Computed values

Crystal	Space group	Theory	net magnetic moment μ [Bohr magnetons per atom]
KBa2LaPd4	P21/m	r2SCAN meta-GGA	0.00